SnPtSSeTe2 (#156), m/n superlattice, m = 2, n = 2; PBEsol; electronic DOS in a window of about ±0.4 eV centered on the Fermi energy 0.392 states/eV per atom